Calculated properties

[DFT (PBEsol)] RbI2 in #12: mean distance from the Rb site to its 9 nearest neighbours = 3.832 Å